Calculated properties

Crystal & Symmetry & System & Method & Remark & Result & experiment \\
\hline
AuInS2 & P3m1 & - & r2SCAN & - & D(E) averaged from about 0.2 eV below to about 0.2 eV above E$_{F}$ 0.160 states/eV per atom; average v$_{F}$ 3.881 10⁵ m/s & - \\
2H-tin(IV) sulfide & #164 & +1.6% biaxial strain in the (0001) plane & PBE+D3(BJ) & doubtful & average electronic part of the relative permittivity 8.427; long-wavelength refractive index n$_{∞}$ averaged over polarisation directions 2.903 & unstrained SnS2 (P-3m1): electronic permittivity 5.7 (along c, infrared reflectivity), refractive index 2.16 (at 589 nm, least principal value) \\
Cd$_{3}$ZnO$_{4}$ & #187 & - & PBE & doubtful & D(E) averaged from about 0.2 eV below to about 0.2 eV above E$_{F}$ 0.029 states/eV per atom & - \\
SnSi3 & P3m1 & -1.6% uniaxial strain along [11-20] & PET-OMAD-S (machine-learned potential) & without LO-TO splitting & highest Γ-point phonon frequency 451 cm^-1 & - \\
Ta$_{3}$SiC$_{4}$ & #215 & +3% uniaxial strain along [001] & PBEsol & - & volume 13.1 A^3/atom & - \\
Al3In3N4P2 & Amm2 & - & PBE+D3(BJ) & doubtful: the average over energy may be far from the value at the Fermi level itself, and can even change the other way & D(E) averaged from about 0.4 eV below to about 0.4 eV above E$_{F}$ 0.164 states/eV per atom & - \\
Li$_{3}$AgAuCl$_{5}$ & #44 & - & vdW-DF2 & - & directionally averaged hole effective mass (harmonic mean) 2.140 m_0 & - \\
ilmenite-type zinc metastannate & #148 & +1% biaxial strain in the (0001) plane & PBEsol & - & lowest optical phonon frequency at Γ (imaginary shown as negative) 110.4 cm^-1 & - \\
15R-silicon carbide & - & -1% biaxial strain in the (0001) plane & AM05 & - & calculated minimum direct band gap 3.132 eV & unstrained SiC (cubic, F-43m): smallest direct gap 6.0 eV (300 K) \\
Hf$_{2}$CoPt$_{3}$Si$_{4}$ & #21 & - & LAK & - & total magnetic moment per atom 0.11 μ_B/atom & - \\
alpha-cristobalite-like carbon dioxide & - & - & GLLB-SC & - & directionally averaged hole effective mass (harmonic mean) 1.655 m_0 & - \\
Hf$_{2}$Ti$_{2}$AlN$_{3}$ & #164 & +0.75% biaxial strain in the (0001) plane & PBEsol & - & lattice strain perpendicular to the (0001) planes -0.495 % & - \\
titanium nitride fluoride & #216 & - & PBEsol & - & volume 9.6 A^3/atom & - \\
MnFePt6 & I4/mmm & - & r2SCAN & doubtful: it includes the strain energy of another functional's geometry & formation enthalpy -0.40 eV per atom & - \\
NbHfSTe3 & P3m1 & on the lattice of NbReSTe3 & r²SCAN+rVV10 & - & D(E) averaged from about 0.2 eV below to about 0.2 eV above E$_{F}$ 0.696 states/eV per atom & - \\
VW$_{2}$Ge$_{3}$Si$_{3}$ & #8 & - & PBEsol & - & volume 13.9 A^3/atom & - \\